Sc2BiSbSe4Te2 in Cm | r²SCAN+D3(BJ) | directional harmonic mean hole mass ⟨1/mh*⟩⁻¹ 0.412 m_e
BaRuPb2O6 (barium ruthenium lead oxide) in R-3, in the CaRuPb2O6 lattice | BLYP | theoretical energy gap 0.00 eV
Ti2CoP (titanium cobalt phosphide) in Amm2 | HISS | electronic DOS in a window of about ±0.2 eV centered on the Fermi energy 0.661 states/eV per atom | mean carrier speed at the Fermi energy 2.754 10⁵ m/s
HfAgZn in P-6m2 | DFT (PBEsol) | electronic DOS in a window of about ±0.2 eV centered on the Fermi energy 0.526 states/eV per atom | mean carrier speed at the Fermi energy 5.026 10⁵ m/s | orientationally averaged unscreened plasma frequency 5.030 eV | in-plane Drude plasma frequency 3.428 eV | Drude ħω_p (c-axis component) 7.239 eV | product of resistivity and electron mean free path, averaged over directions 11.38 10⁻¹⁶ Ω m²
CsKSb2SSe3 in P1, -0.75% biaxial strain in the (001) plane | r2SCAN meta-GGA | static dielectric constant ε0 16.6
Ca2Al3 intermetallic in Immm | BLYP | electronic DOS in a window of about ±0.2 eV centered on the Fermi energy 0.631 states/eV per atom
CaAu2AgZn2 in P-3m1, -3% biaxial strain in the (0001) plane | BEEF-vdW | electronic DOS in a window of about ±0.2 eV centered on the Fermi energy 0.413 states/eV per atom | strain energy 14.49 meV atom⁻¹ | average in-plane normal stress (+ tensile, − compressive) -3.879 GPa
Au5GaSb (gold gallium antimonide) in P4/mmm | r2SCAN meta-GGA | ΔEf -0.01 eV atom⁻¹